Simulation summary

1. trigonal NbTaC [P3m1, trigonal]: PET-OMAD-S (machine-learned potential) lowest Γ-point phonon frequency excluding acoustic modes (imaginary reported as negative) 28.35 1/cm